crystal	symmetry	method	result
MnFe2Zn	P4/mmm	r²SCAN	largest atomic magnetic moment 3.48 Bohr magnetons; saturation magnetic polarisation Js 2.01 T; absolute spin polarisation at the Fermi level 70 %; E(lowest non-FM order) − E(FM) 24 meV per magnetic atom
Y5B2	P-6m2, hexagonal	r²SCAN	ΔHf -0.2 eV atom⁻¹
ScPtTmO5	P3m1, trigonal	r²SCAN	volume per atom 12 Å³ per atom
TiGeO4	Cmmm	r²SCAN+U	G 134 GPa; Young's modulus 338 GPa
cubic perovskite RuBaO3	-	r²SCAN	G 100 GPa; Young's modulus 252 GPa
Be2Cu2O5	P1, triclinic	r²SCAN	magnetic moment per atom 0.0 μB per atom
RuTiO4	I4_1md, tetragonal	r²SCAN+U	volume per atom 11 Å³ per atom
Ti2SiN4	P2_1/c, monoclinic	r²SCAN+rVV10	volume per atom 11 Å³ per atom